Calculated properties

According to r2SCAN+rVV10, polar orthorhombic (Pca21) HfO₂ with Sc on 12.5% of the cation sites and compensating vacancies on 3.12% of the O sites (+2% biaxial strain relative to the polar phase's (111) plane, lowest-energy orientation for this phase, one Hf₂₈Sc₄O₆₂ SQS cell) (remark: not checked against measurements) has a shortest edge of the pseudocubic cell of 5.061 Å, a middle edge of the pseudocubic cell of 5.095 Å and a longest edge of the pseudocubic cell of 5.244 Å. At the ωB97M-V//ωB97X-D3(BJ) level, gaseous IrH(CH3)Cl3 (remark: a species has a lower, rearranged form) shows a ground-state spin multiplicity of 1. According to PBEsol ΔSCF on r2SCAN+rVV10 geometries, a surface N atom (bonded to 3 Ga, and to Al of the adsorbate; 0.2 Å above the adsorbate-free surface's top heavy atom; one of 2 alike) beside reacted AlMe2Cl (split into CH3AlCl (on Ga and N) and CH3 (on Ga)) on GaN(101̄0) (clean surface) (adsorbed at a surface density of 1.01 × 10¹⁴ per cm²) (remark: its lab check passed, but had no case like this; other products may be lower) has a core-level N 1s binding energy (from the vacuum level of the adsorbate-free surface, calibrated to one measured line) of 401.90 eV and a core-level N 1s binding-energy shift (relative to the substrate's own line) of -0.18 eV. According to RPBE//rev-vdW-DF2, the reaction N2H4* → NH2NH* + H* on Mo(110) precovered with 3.6 PF3 per nm² (1.12 nm² cell) (remark: the barrier may be too high, as the path starts above the reactants' lowest state) has an activation barrier from the adsorbed reactant of 0.91 eV, a reverse activation barrier from the separately adsorbed products of 1.97 eV and an energy of the transition state less that on the clean surface, both relative to the gas of -0.22 eV. According to r2SCAN on HSE06 geometries, Os at the Zn position in ZnO (charge +3, spin 1/2, about Cs symmetry, nucleus: Zn with 4 O at 1.95 to 2.08 Å, 3.43 Å from the atom with the most spin) has a quadrupole coupling eQVzz/h of ⁶⁷Zn of 14.7 MHz and a net spin on the atom (in its Voronoi cell) of 0.008 electrons. At the r2SCAN+rVV10 level, Zn at the Bi position in tellurobismuthite (Bi₂Te₃) shows a distance from the Zn atom to its nearest neighbour, Te (charge -1) of 2.60 Å and a displacement of the Zn atom from the lattice site (charge -1) of 1.21 Å. According to PBEsol, the band of the antisymmetric Si-N stretch of NH2 bonded to two Si (one mode per cell) at the reacting site after the step N-H* + MoF6 → N-MoF5* + HF on β-Si₃N₄(0001) functionalized with NH₂ at 6.0/nm² and NH at 6.0/nm² (cell area 1.5 nm²) (remark: other bonds also changed, which the equation doesn't show; the product may have lower forms) has a mean length of the stretching bonds of 1.821 Å. According to r2SCAN, Ge at the Ni position in cubic Ni₃Si (No. 221) (remark: not checked against measurements) has a solution energy (against bulk Ge and bulk Ni) of 0.72 eV. At the r2SCAN ΔSCF on r2SCAN+rVV10 geometries level, a surface Si atom (bonded to 3 Si, and to C of the adsorbate; 0.3 Å above the adsorbate-free surface's top heavy atom) beside reacted AlMe2Cl (split into CH3AlCl (on Si) and CH3 (on Si)) on bare Si(111), with adatoms and rest atoms (2×2) (coverage 0.65 per nm²) (remark: its lab check passed, but had no case like this; the real surface's full reconstruction is left out; other products may be lower) shows a core-level Si 2p3/2 binding energy (from the vacuum level of the adsorbate-free surface, calibrated to one measured line) of 104.51 eV, a core-level Si 2p3/2 binding-energy shift (relative to the substrate's own line) of 0.43 eV, an initial-state part of the Si 2p3/2 shift (relative to the substrate's own line) of 0.49 eV and a final-state (screening) part of the Si 2p3/2 shift (relative to the substrate's own line) of -0.06 eV. At the ωB97X-D3(BJ) level, gaseous Sb(NEtMe)2(OH)⁻ (doublet, anion of: bis(ethylmethylamido)(hydroxo)antimony) (remark: the ion is at best metastable) shows a highest Hirshfeld spin population on one ethylmethylamido ligand of 0.14 and a Hirshfeld spin population on the hydroxo ligand of 0.10. According to r2SCAN+rVV10, a free-standing (111) film of 6 cation layers cut from polar orthorhombic (Pca21) HfO2 (polar axis c, 1×2 cell, with 2 × (OH⁻ added on the positive face and H⁺ added on the negative face), doped with 2 Y for Hf and 1 O vacancy per 90 Å² cell, dopants in the outermost cation layer at the polarization's positive face) (remark: not checked against measurements; sensitive to the arrangement of H; the k-mesh can miss a band edge) has an ionisation energy (polarization's positive face) of 6.66 eV, an ionisation energy (polarization's negative face) of 6.30 eV, an electron affinity (polarization's positive face) of 1.92 eV, an electron affinity (polarization's negative face) of 1.56 eV and a calculated band gap (counting any surface states) of 4.74 eV. According to r2SCAN-D4/SMD//B3LYP-D4, the aqueous cleavage of the Si-N bond of Si(NH2)(OH)2-NHSiH3 (a cluster model of silicon nitride) by H3PO4 with H3O⁺ (3 further explicit waters, etchant at 1 mol/L, its parts already together, associative path) (remark: this method missed its lab check; probably overstates the barrier, as another protonated group would leave first; ωB97M-V's Si-N barriers are far below those from measured etch rates) has a Gibbs energy barrier at 25 °C (largest rise from the reactants or any minimum reached first) of 22.4 kJ/mol and a log10 of the Eyring rate per bond in s⁻¹ (25 °C, 1 mol/L of preassociated etchant) of 8.9.